HSE gives Ag2CdGeSe3Te [Cm] a theoretical minimum direct band gap of 0.755 eV.